DFT results

crystal & space group & theory & result \\
\hline
Ga$_2$Au$_2$MgLa & P-3m1 & r2SCAN & unscreened plasma energy of free electrons 4.95 eV; least unscreened plasma energy over polarisations 3.52 eV; lowest plasmon 12.83 eV; plasmonic quality −ε1/ε2 at 633 nm 0.09; sunlight absorbed by an opaque piece 42 %; daylight through a 10 nm film 32 % \\
Ga$_4$YSr & I-4m2 & r2SCAN & unscreened plasma energy of free electrons 4.13 eV; least unscreened plasma energy over polarisations 3.59 eV; lowest plasmon 13.06 eV; sunlight absorbed by an opaque piece 50 %; daylight through a 10 nm film 32 %; width of hyperbolic range 0.00 eV \\